In experiments on SiO2 (amorphous), the electron affinity is 0.9 eV (300 K, approximate). We ran PBE0@PBE on the (100) surface of stishovite (SiO2) (P42/mnm) (4.2 Å film) and found that its electron affinity χ is 3.39 eV.